Computed values

1. Zr2AgAl in P4/mmm, +0.5% uniaxial strain along [110]: DFT (PBEsol) ⟨vF⟩ 3.644 10⁵ m/s, E_strained − E_unstrained 0.106 meV atom⁻¹, uniaxial stress σ (positive in tension) 0.521 GPa